First-principles data

Q: What does rev-vdW-DF2 give for Ti(NH3)F* dissociation into TiF* and NH3* on the N/Ti-terminated TiN(100) surface (remark: this method puts whole depositions too far uphill)?
A: The reaction energy E_rxn, non-interacting separate adsorbates is 0.33 eV.

Q: What does HSE06 on r2SCAN+rVV10 geometries give for an (010)-oriented 180° domain boundary in polar orthorhombic Hf0.5Zr0.5O2, space group Pca2_1 (with the tetragonal pattern kept and the polar layers shifted by half a cell, cations ordered in planes that alternate along c) (remark: not checked against measurements)?
A: The calculated bandgap (of a single domain, on the supercell's k-mesh) is 5.62 eV, the calculated bandgap (with the walls, on the supercell's k-mesh) is 5.59 eV, the valence-band edge shift with respect to the single domain is 0.05 eV and the CBM relative to the single-domain CBM is 0.01 eV.

Q: What does PBEsol on r2SCAN+rVV10 geometries give for a short-circuited SrVO3(001)/HfO2(001)/SrVO3(001) capacitor with a polar Pca2_1 film and SrO-terminated electrodes (8 cation planes thick, cubic perovskite SrVO3 strained to fit the film, abrupt single-domain model, polarization counted from cubic fluorite) (remark: not checked against measurements; the electrode is strained by up to 7.2%; sensitive to spin)?
A: The internal electric field along the film normal (positive along the polarization) is 2.6 MV/cm.

Q: What does ωB97M-V//ωB97X-D3(BJ) give for e + NiOI → O + NiI+ + 2e (dissociative ionization, gas phase) (remark: not checked against measurements; unsure, as CCSD(T) disagrees; a ground state's spin is unsure)?
A: The reaction threshold energy from thermochemistry at 0 K is 11.55 eV.

Task: estimate the ωB97X-D3(BJ) result for gaseous GeMe(OH)3⁺ (doublet, cation of: trihydroxy(methyl)germane).
Answer: zero-point energy 2.071 eV

Task: estimate the PBE0-D3(BJ)//ωB97X-D3(BJ) result for the reaction RhO(OH)(g) + e⁻ → RhO⁺(g) + OH⁻(g) + e⁻ (remark: not checked against measurements).
Answer: reaction threshold energy from thermochemistry at 0 K 10.19 eV

Q: What does r2SCAN+rVV10 give for a free-standing (100) slab of tetragonal (P42/nmc) Hf0.5Zr0.5O2 with 8 cation layers (bare slab biaxially strained by +3%, Hf and Zr on alternating cation planes, indices based on a 3.6 × 3.6 × 5.2 Å unit cell) (remark: not checked against measurements; it may have no barrier to the lower form; only metastable; the k-mesh can miss a band edge)?
A: The mean IE of the two faces is 6.53 eV, the electron affinity χ (two-surface average) is 2.39 eV and the calculated bandgap (counting any surface states) is 4.15 eV.

Task: estimate the B3LYP-D4/C-PCM result for the first transition state in the aqueous oxidation of the Ga-N bond of Ga(OH)2(H2O)-NH2 (a cluster model of GaN) by H2O2 (3 further explicit waters, etchant at 1 mol/L, multistep oxidation; at this point: Ga-O forms and 2 H transfers).
Answer: Ga-N bond distance (bond to the leaving group) 2.093 Å, imaginary-mode frequency ν_i (magnitude) 793 cm-1, r(Ga–O, forming) 2.151 Å and angle between the incoming and leaving groups at the reaction center 177 degrees

Q: What does HSE06-D3(BJ)//r2SCAN+rVV10 give for the etch step PF3(g) → F (on 1 Hf) + PF2 (on 2 Hf and 1 O) (PF3 breaking its P-F bond) on bare monoclinic HfO2(-111) (1.31 nm² cell) (remark: not checked against measurements; the path starts from an adduct; the saddle covers only a later part of the step; the saddle covers only part of the step)?
A: The reverse reaction barrier is 0.08 eV.

Task: estimate the PBE0-D3(BJ)//ωB97X-D3(BJ) result for the SbF⁻ + Cl dissociation channel of electron attachment to an isolated SbFCl molecule (remark: not checked against measurements).
Answer: reaction threshold energy from thermochemistry at 0 K 2.09 eV

Q: What does RPBE//r2SCAN+rVV10 give for the reaction PH2C(CH3)3(g) → PHC(CH3)3* + H* (dissociative adsorption) at the two atoms of one dimer (bare Si and bare Si) on otherwise Cl-covered Si(001) with a (2×1) reconstruction (cell cross-section 2.36 nm² parallel to the surface) (remark: not checked against measurements)?
A: The binding energy before reaction (negative if bound) is -0.90 eV and the reaction energy with the separated reactants as the zero of energy, to the product is -1.07 eV.

Q: What does ωB97X-D3(BJ) give for gaseous RuO4⁺ (doublet, cation of: ruthenium tetroxide)?
A: The zero-point energy is 0.308 eV, the ω_min (harmonic) is 270 cm-1 and the max. harmonic vib. freq. is 1102 cm-1.

Task: estimate the PBEsol on HSE06 geometries result for the vacancy–O complex (Va(Si)–O(N)) in sinoite (Si2N2O) (charge -2, spin 1/2, about C1 symmetry, nucleus: Si with 2 O at 1.65 to 1.67 Å and 2 N at 1.66 to 1.75 Å, part of the defect, 1.66 Å from the atom with the most spin).
Answer: local spin population from Voronoi analysis 0.011 electrons

Task: estimate the HSE06 on r2SCAN geometries result for a Zn atom (neighbours O at 1.95, 1.96 and 2.20 Å; nearest metal Zn at 2.72 Å; 1.81 Å from the defect) with the most spin in its sphere at an O vacancy (charge +1; the missing O was bonded to 1 Ga and 3 Zn; nearest metals Zn at 1.8 Å, Zn at 2.1 Å, Zn at 2.3 Å, Ga at 2.7 Å and Zn at 2.9 Å) in amorphous InGaZnO_x (In/Ga/Zn molar ratio 1/3/6) (remark: not checked against measurements; a learned potential made the glass; the isotropic part lacks core polarization; this form is never the stable one in HSE06).
Answer: A_iso(⁶⁷Zn) 373 MHz, smallest-magnitude principal value of the ⁶⁷Zn hyperfine tensor 361 MHz, ⁶⁷Zn hyperfine coupling A_yy (intermediate-magnitude principal value) 364 MHz and principal value of A(⁶⁷Zn) with the largest magnitude 396 MHz

Task: estimate the HSE06+D3(BJ) result for a Se vacancy with added H near the interface of amorphous HfO2 on monolayer WSe2 (interface 1, 1.6 Å deep in the monolayer WSe2) (remark: one site in one model).
Answer: integrated spin density in charge state -1 0.00 Bohr magnetons, d(H–W), shortest bond of the H atom, q = -1 1.785 Å and intrinsic atomic orbital charge, H atom, q = -1 -0.19 e

Q: What does r²SCAN give for Mg-Ta co-doped wurtzite AlN with 16.7% Mg and 8.33% Ta on the cation sites ((0001) film, -1% epitaxial strain, one Al36Mg8Ta4N48 SQS supercell) (remark: the same calculation in r2SCAN+rVV10 missed its lab check)?
A: The kt² is 7.6 %.

Q: What does PBE0-D3(BJ)/SMD//B3LYP-D4 give for the reaction of the HF2⁻ anion with SiH(SiH3)2–GeH3 (model compound for SiGe) that cleaves the Si–Ge linkage in water (3 additional explicit water molecules, 1 M etchant, associative mechanism) (remark: this method missed its lab check; a lower path may exist; ωB97M-V's barriers for Ge and SiGe are far above those from measured etch rates)?
A: The free energy of activation ΔG_act (25 °C, max. rise from reactants or any prior minimum) is 121.1 kJ/mol and the log10 of the Eyring rate constant per bond (s⁻¹) at 25 °C and 1 M etchant is -8.4.

Q: What does RPBE give for O solute atom at the [001] symmetric tilt Σ5 (310) grain boundary in face-centred cubic Ir (0.94 nm² per solute atom) (remark: the same calculation in r2SCAN missed its lab check)?
A: The min E_seg vs. substitutional solute in bulk Ir (E_seg < 0: segregation favored) is -1.26 eV.

Q: What does r2SCAN-D4//PBE0-D3(BJ) give for the gas-phase reaction LaPhCl2 → LaCl2 + Ph (remark: not checked against measurements)?
A: The bond dissociation enthalpy, ΔH_298 is 309.0 kJ/mol.

Q: What does HSE06 on r2SCAN geometries give for an O atom (neighbours Zn at 1.95 Å (which has 3 O), Zn at 1.98 Å (4 O), Zn at 2.10 Å (3 O), In at 2.22 Å (6 O), Zn at 2.41 Å (4 O); 2.23 Å from the defect) at an O vacancy holding one H (charge -1; as H on metal; the missing O was bonded to 4 Zn; nearest metals Zn at 1.3 Å, Zn at 1.7 Å, Zn at 1.7 Å, Zn at 2.8 Å and In at 3.3 Å) in a-InZnO (In:Zn = 1:3) (remark: such values missed their lab check; a learned potential made the glass; it may ionize in a larger cell; metals trap two of the electrons, and in HSE06 such forms are almost never as stable as charge +1; includes a lasting rearrangement of the glass; the sign means little, as η is near 1)?
A: The ¹⁷O quadrupolar coupling constant C_Q is -1.94 MHz and the η (EFG) is 0.91.

Q: What does r2SCAN+rVV10 give for Ca/O co-substituted wurtzite Al0.67Sc0.33N (2.08% of cation sites Ca, 2.08% of anion sites O) (0 GPa, one Al31Sc16CaN47O quasirandom supercell, spatially uniform +P to −P switching through P6_3/mmc) (remark: this method missed its lab check; real films switch at far lower fields)?
A: The intrinsic switching field from the maximum slope of the energy path, forward is 12.2 MV/cm and the E_c (intrinsic, max. path slope, backward) is 12.4 MV/cm.

Task: estimate the scalar-relativistic LDA result for a two-atom system of uncharged C and Ta in free space (lowest-energy state found, zero impact parameter, as a function of c.m. collision energy) (remark: not checked against measurements).
Answer: distance of closest approach at 300 eV 0.635 Å, distance of closest approach at 1000 eV 0.4362 Å and distance of closest approach at 3000 eV 0.290 Å

Q: What does r²SCAN give for near-interface N_O plus H in an a-HfO2/a-InGa3Zn2O8 stack (z = 6.4 Å into amorphous InGa3Zn2O8, with z = 0 at interface 1) (remark: one site in one model; the passivant doesn't stay bonded at the defect; not checked against measurements)?
A: The energy required to remove the H atom to a free neutral atom at fixed defect charge 0 is 4.66 eV, the binding energy E_b referenced to an isolated H atom, positive for a bound state, for the Fermi level at the middle of the amorphous InGa3Zn2O8 band gap is 4.66 eV and the dissociation energy for release of a free H atom, E_F = E_CBM of a-InGa3Zn2O8 is 3.93 eV.

Task: estimate the ωB97X-D3(BJ) result for gaseous Ti(O)H2⁻ (doublet, anion of: dihydridooxotitanium).
Answer: zero-point energy 0.308 eV

Task: estimate the scalar-relativistic ωB97M-V result for a two-atom system of uncharged Co and I in free space (lowest state found, referenced to the free atoms) (remark: not checked against measurements).
Answer: pair interaction energy at an interatomic distance of 0.3 Å 8836.2 eV, pair interaction energy at an interatomic distance of 0.35 Å 5957.5 eV, pair interaction energy at an interatomic distance of 0.4 Å 4174.6 eV, pair interaction energy at an interatomic distance of 0.45 Å 2989.2 eV, pair interaction energy at an interatomic distance of 0.5 Å 2133.8 eV and pair interaction energy at an interatomic distance of 0.6 Å 1145.1 eV

Q: What does r2SCAN+rVV10 + harmonic transition-state theory on rescaled r2SCAN geometries and vibrations give for C hopping between interstitial positions in cubic AlNi (Pm-3m, no. 221) (CH4/H2 atmosphere at 1 bar per gas, treated as a dilute solid solution with no compound precipitation) (remark: not checked against measurements)?
A: The common logarithm of the permeability coefficient in atoms per metre per second at 100 °C is -31.3, the common logarithm of the permeability coefficient in atoms per metre per second at 400 °C is -4.9 and the common logarithm of the permeability coefficient in atoms per metre per second at 800 °C is 7.5.

Task: estimate the GGA-PBEsol result for wurtzite ZnO with Mg on 50% of the cation sites ((0001) film at -2% biaxial strain, one quasi-random Zn24Mg24O48 cell, lowest unconstrained path found for polarization reversal in 48 formula units) (remark: not checked against measurements).
Answer: polarization switching barrier 57.6 meV per formula unit

Task: estimate the scalar-relativistic r2SCAN result for a two-atom system of uncharged Ga and Ba in free space (lowest of the calculated electronic states).
Answer: energy of the next electron configuration found above the lowest at 0.3 Å separation 0.40 eV, energy of the next electron configuration found above the lowest at 0.4 Å separation 0.03 eV, energy of the next electron configuration found above the lowest at 0.45 Å separation 0.97 eV, energy of the next electron configuration found above the lowest at 0.5 Å separation 0.81 eV, energy of the next electron configuration found above the lowest at 0.6 Å separation 0.40 eV and energy of the next electron configuration found above the lowest at 0.7 Å separation 0.08 eV

Task: estimate the GGA-PBEsol result for La/F co-substituted polar orthorhombic Hf0.5Zr0.5O2, La at 6.25% of the cation sublattice and F at 3.12% of the anion sublattice (no applied stress, one SQS realization with cell contents Hf15Zr15La2O62F2) (remark: not checked against measurements).
Answer: mean optical dielectric constant 5.22

Q: What does r²SCAN give for an O atom (bonded to 1 In, 1 Ga and 2 Zn; 3.93 Å from the defect) at interstitial H (charge -1; as H on metal; nearest metals Zn at 1.6 Å, In at 2.3 Å, In at 2.6 Å, Ga at 3.4 Å and In at 3.6 Å) in amorphous In-Ga-Zn oxide (In:Ga:Zn = 2:2:1) (remark: not checked against measurements; a learned potential made the glass; usually not the lowest form at this charge; without the cell's charged background, about 0.2 eV higher per unit of positive charge; with the core hole its sign may differ)?
A: The initial-state O 1s core-level binding energy shift relative to the O average in the defect-free film is 0.05 eV and the ΔE_B(O 1s, initial state) with respect to the same site in the defect-free cell is 0.06 eV.

Q: What does r²SCAN give for polar o-Hf0.5Zr0.5O2 with 3.12% of the cations replaced by Sr and 1.56% of the O sites left vacant as compensation (stress-free boundary conditions, one quasirandom Zr16Hf15SrO63 simulation cell, whole-cell polarization switching that swaps polar and spacer layers) (remark: not checked against measurements)?
A: The polarization switching barrier is 55.2 meV per formula unit, the relative energy of the reversed state (initial state = 0, dopants not redistributed) is 18.3 meV per formula unit and the P_s along c (ΔP/2) is 47.1 μC/cm².

Q: What does HSE06 band edges on the r2SCAN+rVV10 line-up give for t-BaTiO3(001) (space group P4mm) between Ir-terminated IrAl(001) electrodes in short circuit (16 cation planes thick, ending in TiO2 below and BaO above, CsCl-type IrAl strained to fit the film, abrupt single-domain model, polarized away from the top interface) (remark: this method missed its lab check; the electrode is strained by up to 6.2%; carriers spilled into the film in r2SCAN+rVV10, so barriers and fields reflect a pinned band edge, not the interface)?
A: The Φ_n (P pointing away from the interface) is 0.18 eV, the electron injection barrier at the electrode to which the polarization points is 0.28 eV, the hole Schottky barrier height with polarization pointing away from the interface is 3.16 eV and the p-type SBH (polarization into the interface) is 3.05 eV.